Computed values

## hexagonal GeO$_2$, vacancy on the Ge sublattice paired with a vacancy on the O sublattice, charge state +1, total spin 1/2, approximate point group C1
r2SCAN on HSE06 geometries results
total net spin on germanium atoms: -0.01 electrons
total net spin on oxygen atoms: 1.01 electrons